the [Ag(CN)2]⁻ anion in water (linear, singlet, ligand bound by 2 C; ligand, in any protonation state: cyanide) was studied in ωB97M-V/SMD//B3LYP-D4 with no outer waters, where its Wiberg index of the silver–carbon bond to the ligand equals 0.43.